amorphous In2O3, In atom (bonded to 5 O at 2.08 to 2.27 Å), defect-free, quenched sample 4 by r2SCAN with semicore states (remark: such values missed their lab check, which had only other elements; a learned potential made the glass) -> C_Q (e²qQ/h) of ¹¹⁵In -205 MHz
glassy InGaZnO4, In atom (bonded to 5 O at 2.03 to 2.24 Å), non-defective cell, melt-quench realization 3 by r2SCAN (remark: such values missed their lab check, which had only other elements; a learned potential made the glass) -> C_Q (e²qQ/h) of ¹¹⁵In -280 MHz, asymmetry parameter η of the electric field gradient tensor 0.61
amorphous indium zinc oxide with an atomic In:Zn ratio of 1:2, In atom (bonded to 6 O; 2.91 Å from the defect) at interstitial H (charge -1; as a hydroxyl; nearest metals Zn at 2.5 Å, Zn at 2.5 Å, Zn at 2.7 Å, In at 2.9 Å and Zn at 3.1 Å) by HSE06 on r2SCAN geometries (remark: such values missed their lab check, which had only other elements; a learned potential made the glass; it may ionize in a larger cell; metals trap two of the electrons, and in HSE06 such forms are almost never as stable as charge +1; includes a lasting rearrangement of the glass) -> C_Q (e²qQ/h) of ¹¹⁵In 264 MHz
amorphous In-Ga-Zn oxide (In:Ga:Zn = 5:1:6), In atom (bonded to 5 O; 2.55 Å from the defect) at interstitial H (charge -1; as a hydroxyl; nearest metals Zn at 2.4 Å, Zn at 2.5 Å, In at 2.6 Å, In at 2.6 Å and In at 3.1 Å) by r2SCAN (remark: such values missed their lab check, which had only other elements; a learned potential made the glass; it may ionize in a larger cell; metals trap two of the electrons, and in HSE06 such forms are almost never as stable as charge +1; includes a lasting rearrangement of the glass) -> C_Q (e²qQ/h) of ¹¹⁵In -91 MHz, asymmetry parameter η of the electric field gradient tensor 0.57
In-Ga-Zn oxide (amorphous, 3:1:2 metal atomic ratio), In atom (with a share of the trapped electrons; neighbours O at 2.00, 2.25 and 2.39 Å; nearest metal In at 2.85 Å; 1.54 Å from the defect) at an O vacancy (charge 0; the missing O was bonded to 2 In, 1 Ga and 1 Zn; nearest metals In at 1.5 Å, In at 1.7 Å, Ga at 2.3 Å, Zn at 2.9 Å and Ga at 3.4 Å) by LAK on r2SCAN geometries (remark: such values missed their lab check, which had only other elements; a learned potential made the glass; includes a lasting rearrangement of the glass) -> C_Q (e²qQ/h) of ¹¹⁵In -571 MHz, asymmetry parameter η of the electric field gradient tensor 0.49
In-Ga-Zn oxide (amorphous, 2:1:1 metal atomic ratio), In atom (bonded to 5 O; 3.18 Å from the defect) at interstitial H (charge +1; as a hydroxyl; nearest metals Zn at 2.5 Å, In at 2.7 Å, In at 2.8 Å, In at 3.2 Å and In at 3.2 Å) by r2SCAN (remark: such values missed their lab check, which had only other elements; a learned potential made the glass) -> C_Q (e²qQ/h) of ¹¹⁵In -105 MHz, asymmetry parameter η of the electric field gradient tensor 0.52
amorphous In-Ga-Zn oxide (In:Ga:Zn = 4:2:3), In atom (with a share of the trapped electrons; neighbours O at 2.15, 2.16, 2.16, 2.27 and 2.52 Å; nearest metal In at 3.09 Å; 1.73 Å from the defect) at an O vacancy (charge 0; the missing O was bonded to 3 In and 1 Zn; nearest metals In at 1.7 Å, In at 2.1 Å, Zn at 2.4 Å, In at 2.7 Å and Zn at 3.1 Å) by HSE06 on r2SCAN geometries (remark: such values missed their lab check, which had only other elements; a learned potential made the glass; it may ionize in a larger cell) -> C_Q (e²qQ/h) of ¹¹⁵In 119 MHz, asymmetry parameter η of the electric field gradient tensor 0.81
amorphous In-Ga-Zn oxide (In:Ga:Zn = 1:2:1), In atom (bonded to 5 O; 3.84 Å from the defect) at an O vacancy holding two H (charge +2; as one H on metal and a hydroxyl; the missing O was bonded to 1 In, 2 Ga and 1 Zn; nearest metals Ga at 1.7 Å, Ga at 2.2 Å, In at 2.4 Å, Zn at 2.5 Å and Zn at 3.6 Å) by r2SCAN (remark: such values missed their lab check, which had only other elements; a learned potential made the glass) -> C_Q (e²qQ/h) of ¹¹⁵In 242 MHz, asymmetry parameter η of the electric field gradient tensor 0.69
amorphous indium zinc oxide with an atomic In:Zn ratio of 5:1, In atom (bonded to 4 O; 2.99 Å from the defect) at an O vacancy (charge 0; the missing O was bonded to 3 In and 1 Zn; nearest metals In at 1.8 Å, Zn at 2.4 Å, In at 2.6 Å, In at 2.7 Å and In at 3.0 Å) by HSE06 on r2SCAN geometries (remark: such values missed their lab check, which had only other elements; a learned potential made the glass; it may ionize in a larger cell) -> C_Q (e²qQ/h) of ¹¹⁵In 300 MHz
amorphous In-Zn oxide (In:Zn = 1:3), In atom (bonded to 6 O; 3.89 Å from the defect) at an O vacancy (charge +2; the missing O was bonded to 1 In and 3 Zn; nearest metals Zn at 2.1 Å, In at 2.2 Å, Zn at 2.3 Å, Zn at 2.4 Å and In at 3.4 Å) by r2SCAN (remark: such values missed their lab check, which had only other elements; a learned potential made the glass; includes a lasting rearrangement of the glass) -> C_Q (e²qQ/h) of ¹¹⁵In -117 MHz, asymmetry parameter η of the electric field gradient tensor 0.62
amorphous indium gallium oxide with an atomic In:Ga ratio of 3:1, In atom (bonded to 5 O at 2.08 to 2.24 Å), non-defective cell, melt-quench realization 1 by r2SCAN (remark: such values missed their lab check, which had only other elements; a learned potential made the glass) -> C_Q (e²qQ/h) of ¹¹⁵In -231 MHz, asymmetry parameter η of the electric field gradient tensor 0.55
In-Ga-Zn oxide (amorphous, 2:2:1 metal atomic ratio), In atom (bonded to 5 O; 3.69 Å from the defect) at interstitial H (charge +1; as a hydroxyl; nearest metals Ga at 2.4 Å, Ga at 2.4 Å, In at 2.9 Å, In at 3.1 Å and Ga at 3.1 Å) by LAK on r2SCAN geometries (remark: such values missed their lab check, which had only other elements; a learned potential made the glass) -> C_Q (e²qQ/h) of ¹¹⁵In 196 MHz
amorphous indium zinc oxide with an atomic In:Zn ratio of 1:1, In atom (bonded to 5 O; 2.83 Å from the defect) at interstitial H (charge -1; as H on metal; nearest metals Zn at 1.7 Å, Zn at 1.8 Å, In at 2.8 Å, Zn at 2.9 Å and Zn at 3.1 Å) by LAK on r2SCAN geometries (remark: such values missed their lab check, which had only other elements; a learned potential made the glass; usually not the lowest form at this charge; the sign means little, as η is near 1) -> C_Q (e²qQ/h) of ¹¹⁵In -169 MHz
In-Ga-Zn oxide (amorphous, 5:1:3 metal atomic ratio), In atom (bonded to 6 O; 3.72 Å from the defect) at an O vacancy holding two H (charge 0; as two H on metals; the missing O was bonded to 3 In and 1 Zn; nearest metals In at 1.9 Å, In at 2.5 Å, In at 2.5 Å, Zn at 2.6 Å and In at 3.6 Å) by LAK on r2SCAN geometries (remark: such values missed their lab check, which had only other elements; a learned potential made the glass) -> C_Q (e²qQ/h) of ¹¹⁵In -58 MHz
In-Ga-Zn oxide (amorphous, 2:3:1 metal atomic ratio), In atom (bonded to 6 O at 2.07 to 2.29 Å), non-defective cell, melt-quench realization 1 by HSE06 on r2SCAN geometries (remark: such values missed their lab check, which had only other elements; a learned potential made the glass) -> C_Q (e²qQ/h) of ¹¹⁵In 102 MHz
In-Ga-Zn oxide (amorphous, 10:1:1 metal atomic ratio), In atom (bonded to 5 O at 2.06 to 2.13 Å), non-defective cell, melt-quench realization 1 by r2SCAN (remark: such values missed their lab check, which had only other elements; a learned potential made the glass) -> C_Q (e²qQ/h) of ¹¹⁵In 253 MHz, asymmetry parameter η of the electric field gradient tensor 0.28
amorphous In-Zn oxide (In:Zn = 1:5), In atom (bonded to 6 O; 3.82 Å from the defect) at an O vacancy (charge 0; the missing O was bonded to 3 In; nearest metals In at 1.8 Å, In at 1.9 Å, In at 2.3 Å, Zn at 3.1 Å and Zn at 3.2 Å) by LAK on r2SCAN geometries (remark: such values missed their lab check, which had only other elements; a learned potential made the glass) -> C_Q (e²qQ/h) of ¹¹⁵In -167 MHz
amorphous In-Ga-Zn oxide (In:Ga:Zn = 3:1:1), In atom (bonded to 5 O; 3.47 Å from the defect) at interstitial H (charge -1; as H on metal; nearest metals Zn at 1.7 Å, In at 1.9 Å, Zn at 2.3 Å, In at 2.7 Å and In at 3.3 Å) by LAK on r2SCAN geometries (remark: such values missed their lab check, which had only other elements; a learned potential made the glass; usually not the lowest form at this charge; includes a lasting rearrangement of the glass) -> C_Q (e²qQ/h) of ¹¹⁵In 200 MHz
In-Ga-Zn oxide (amorphous, 4:1:1 metal atomic ratio), In atom (bonded to 6 O; to 5 O without the defect; 3.96 Å from the defect) at an O vacancy holding one H (charge -1; as H on metal; the missing O was bonded to 4 In; nearest metals In at 1.8 Å, In at 2.0 Å, In at 2.6 Å, In at 2.8 Å and In at 3.4 Å) by r2SCAN (remark: such values missed their lab check, which had only other elements; a learned potential made the glass; it may ionize in a larger cell; metals trap two of the electrons, and in HSE06 such forms are almost never as stable as charge +1) -> C_Q (e²qQ/h) of ¹¹⁵In -244 MHz, asymmetry parameter η of the electric field gradient tensor 0.04
In-Ga-Zn oxide (amorphous, 1:3:2 metal atomic ratio), In atom (bonded to 5 O at 2.08 to 2.30 Å), non-defective cell, melt-quench realization 5 by r2SCAN with semicore states (remark: such values missed their lab check, which had only other elements; a learned potential made the glass; the sign means little, as η is near 1) -> C_Q (e²qQ/h) of ¹¹⁵In 301 MHz
In-Ga-Zn oxide (amorphous, 1:4:1 metal atomic ratio), In atom (with a share of the trapped electrons; neighbours O at 2.10, 2.14, 2.21 and 2.57 Å; nearest metal Ga at 2.67 Å; 1.56 Å from the defect) at an O vacancy holding one H (charge -1; as H on metal; the missing O was bonded to 1 In and 2 Ga; nearest metals Ga at 1.5 Å, In at 1.6 Å, Ga at 2.3 Å, Ga at 3.3 Å and Zn at 3.6 Å) by HSE06 on r2SCAN geometries (remark: such values missed their lab check, which had only other elements; a learned potential made the glass; metals trap two of the electrons, and in HSE06 such forms are almost never as stable as charge +1) -> C_Q (e²qQ/h) of ¹¹⁵In -312 MHz, asymmetry parameter η of the electric field gradient tensor 0.43
In-Ga-Zn oxide (amorphous, 1:1:2 metal atomic ratio), In atom (with a share of the trapped electrons; neighbours O at 2.13, 2.16, 2.22 and 2.28 Å; nearest metal In at 2.94 Å; 2.8 Å from the defect) at interstitial H (charge -1; as a hydroxyl; nearest metals Zn at 2.3 Å, In at 2.5 Å, In at 2.8 Å, Zn at 2.8 Å and Ga at 3.1 Å) by HSE06 on r2SCAN geometries (remark: such values missed their lab check, which had only other elements; a learned potential made the glass; it may ionize in a larger cell; metals trap two of the electrons, and in HSE06 such forms are almost never as stable as charge +1; includes a lasting rearrangement of the glass) -> C_Q (e²qQ/h) of ¹¹⁵In 179 MHz, asymmetry parameter η of the electric field gradient tensor 0.28